Computed values

With r2SCAN, we obtain for the (100) surface of Rh8In (I4/mmm) (8.1 Å film) a surface energy per unit area of 2.4 J/m². With N12-SX, we obtain for the (11$\bar{2}$0) facet of KIrSe$_2$ (#166) (11.6 Å thick film) (remark: doubtful: it includes the strain energy of another functional's geometry) a surface energy per unit area of 0.8 J/m².